Calculated properties

| compound | case | method | remark | result |
|---|---|---|---|---|
| chlorinated rutile TiO2(110), with 2.6 terminal Cl and 2.6 bridging Cl per nm² | surface Ti atom (bonded to 5 O, and to O of the adsorbate; 2.7 Å below the adsorbate-free surface's top heavy atom; one of 2 alike) beside intact adsorbed RuO4, coverage 0.87 per nm² | r²SCAN ΔSCF on r²SCAN+rVV10 geometries | its lab check passed, but had no case like this; its calibration, in a metal, may not carry over; less sure, as electrons probably drifted into a level that the hole pulls down; less sure for a transition metal in a compound | Ti 2p3/2 core ionization energy (relative to the vacuum level of the surface with no adsorbate, calibrated using one experimental peak) 464.19 eV |
| clean C54 TiSi2(001) surface | surface Ti atom (bonded to 7 Si, and to Br of the adsorbate; level with the adsorbate-free surface's top heavy atom) beside adsorbed atomic Br, 0.64 nm⁻² coverage | RPBE ΔSCF on r²SCAN+rVV10 geometries | its lab check passed, but had no case like this; the thin slab distorts; the surface is metastable, as it has a lower form; includes a rearrangement of the slab; its calibration, in a metal, may not carry over; a bond of the surface opens | Ti 2p3/2 BE (vs. E_F, one-point calibration to experiment) 453.99 eV |